Simulation summary

Crystal	Symmetry	System	Functional	Remark	Result
RbKBaSrCl6	No. 146	-	PBEsol	-	elastic constant C33 20.56 GPa; elastic constant C44 8.18 GPa; Poisson's ratio (Hill average) 0.352; longitudinal speed of sound in a polycrystal 3.262 km/s; transverse speed of sound in a polycrystal 1.559 km/s; elastic Debye temperature 159.7 K
B4P2AsSb	No. 25	under an applied pressure of 5 GPa	PBEsol	without LO-TO splitting	highest zone-center phonon frequency 763 cm-1
InGa3Al4Sb8	No. 160	-	HISS	-	calculated smallest direct gap 1.199 eV; hole mass (harmonic mean over directions) 0.220 m_e
PtPd	No. 194	-	PBEsol	-	resistivity from phonons at 300 K (in the basal plane) 12.47 μΩ cm; resistivity from phonons at 300 K (along c) 22.46 μΩ cm; electron-phonon coupling constant λ 0.465; electrons' mean free path at 300 K 4.112 nm